With r2SCAN, we obtain for Pt2AuCu2Pd3 (C2/m, No. 12) (+3.6% strain along [010], no Poisson relaxation) a near-Fermi-level density of states (DOS, window half-width ≈ 0.2 eV) of 0.767 states/eV per atom, a strain energy Es of 12.87 meV atom⁻¹ and a uniaxial normal stress (compression negative) of 7.764 GPa.
Calculations on Ti3Sn (Cmcm) (-4.5% biaxial strain in the (001) plane, other dimensions held) with HSE06 yield a near-Fermi-level density of states (DOS, window half-width ≈ 0.2 eV) of 0.555 states/eV per atom, a strain energy Es of 79.55 meV atom⁻¹ and an average in-plane normal stress (+ tensile, − compressive) of -17.98 GPa.